{"formula": "amorphous Si68P17Al15 oxide", "xc": "r2SCAN+rVV10", "remark": "a learned potential made the glass; the cells have voids; this method failed its lab check; its conductivities tend to be low", "Allen–Feldman thermal conductivity κAF at T = 600 K [W/(m K)]": 1.06}